First-principles data

Task: estimate the r²SCAN+rVV10 result for HfZr2Ru3 (P4/mmm) (-3% uniaxial strain along [001]).
Answer: mean density of states in a window of roughly ±0.2 eV centred on E$_{F}$ 0.257 states/eV per atom